## non-crystalline HfO2 layer over a non-crystalline InGa3Zn2O8 underlayer, O atom (bonded to 1 H at 0.96 Å, 1 Ga at 1.86 Å and 1 Zn at 2.02 Å; bonded to the added H; 0.4 Å into the amorphous InGa3Zn2O8 from the interface) at Si on Ga's site with added H (charge +2; 1.8 Å into the amorphous InGa3Zn2O8 from the interface) in a stack
HSE06 ΔSCF results
remark: atoms' shifts narrowly missed their lab check; one small model of the interface; includes a wider rearrangement of the stack
oxygen 1s binding energy minus its average over the interior of the amorphous InGa3Zn2O8 lacking the defect: 1.85 eV

## vacant O site near the boundary between HfO2 and GaAs(110), 0.8 Å into the amorphous HfO2 from interface 1, the upper (110) face of GaAs against HfO2, at a site bonded to 1 Ga + 2 Hf
HISS results
remark: one site in one model; a metastable level in HSE06; not converged with the cell's size; the same calculation in HSE06 missed its lab check
trap energy ET − EV for the -1/-2 transition, with respect to the GaAs valence band: 1.24 eV

## bare (010) β-Ga2O3, C atom (in C4H12NSi; bonded to 3 H and N; 2.5 Å above the adsorbate-free surface's top heavy atom) of reacted SiMe2(NMe2)2 (split into C4H12NSi (on Ga and O) and C2H6N (on Ga)), adsorption density 0.73 nm⁻²
HSE06 ΔSCF on r2SCAN+rVV10 geometries results
remark: its lab check passed, but had no case like this; the surface is metastable, as it has a lower form; other products may be lower
EB(C 1s) (adsorbate-free surface E_vac = 0, calibrated to one experimental line): 292.13 eV

## amorphous InZnO_x (In/Zn = 1/5), Zn atom (bonded to 4 O at 1.99 to 2.09 Å) (the higher in coupling of 2 such), defect-free, melt-quenched sample 6
DFT-r2SCAN results
remark: such values missed their lab check; a learned potential made the glass; the sign means little, as η is near 1
⁶⁷Zn NQCC (C_Q): -15.8 MHz
electric field gradient asymmetry parameter: 0.93